Crystal & Case & Functional & Remark & Segregation energy from a substitutional site in bulk MoSi2 (negative if bound) (most stable site) [eV] \\
\hline
Sb substituting for Si at the (103)[010] symmetric tilt grain boundary in C11b MoSi2 & one solute atom per 0.99 nm² & r2SCAN meta-GGA & not checked against measurements & -0.05 \\